Calculated properties

cubic Cr (100) with a hexagonal SrAg5 (10-10) overlayer was studied in r2SCAN+rVV10, where its ideal work of separation equals 2.01 J/m², its shortest film–substrate distance equals 2.66 Å and its contact potential equals 0.36 eV. Within r2SCAN+rVV10, trigonal CaMg2N2 (10-11) with a hexagonal CrSb (10-10) overlayer (remark: this method failed a lab check: work of separation) is found to have an ideal work of separation of 1.08 J/m². orthorhombic PbCl2 (100) with a cubic YPt3 (100) overlayer was studied in r2SCAN+rVV10 (remark: this method failed a lab check: work of separation), where its ideal work of separation equals 1.41 J/m². Within r2SCAN+rVV10, cubic Mo3Ga (100) with a cubic TaN (100) overlayer is found to have an ideal work of separation of 3.30 J/m², a shortest film–substrate distance of 2.17 Å and a contact potential of -0.78 eV. Within r2SCAN+rVV10, bilayer TiVS4 (remark: this method failed a lab check: work of separation) is found to have a W_sep of 0.346 J/m². I4/mmm TiAl3(001) on P43212 ZnP2(001) was studied in r2SCAN+rVV10 (remark: this method failed a lab check: work of separation), where its ideal work of separation equals 1.69 J/m². tetragonal MgSb2O6 (100) with a tetragonal TeO2 (101) overlayer was studied in r2SCAN+rVV10, where its ideal work of separation equals 0.80 J/m², its shortest film–substrate distance equals 1.97 Å and its interface dipole potential equals -0.63 eV. Within r2SCAN+rVV10, orthorhombic SrRuO3 (010) with a cubic CuS2 (100) overlayer is found to have an ideal work of separation of 1.76 J/m², a shortest film–substrate distance of 2.26 Å and a contact potential of 0.40 eV. tetragonal MgF2 (100) with a hexagonal MgB2 (10-11) overlayer was studied in r2SCAN+rVV10 (remark: this method failed a lab check: work of separation), where its ideal work of separation equals 0.46 J/m². a TiN (001)/TaSi2 (10−11) stack was studied in r2SCAN+rVV10, where its ideal work of separation equals 1.63 J/m², its adhesion work (no more than twice the surface energy of the metal) equals 1.63 J/m², its equilibrium wetting angle θeq equals 95 deg and its interface distance d_int equals 1.88 Å. Within r2SCAN+rVV10, trigonal BaZnO2 (0001) with a TaN (10-10) (P-62m) overlayer (remark: this method failed a lab check: work of separation) is found to have an ideal work of separation of 3.43 J/m². Within r2SCAN+rVV10, P63/mmc Hf(0001) on P42/nmc HfO2(101) (remark: this method failed a lab check: work of separation) is found to have an ideal work of separation of 2.26 J/m².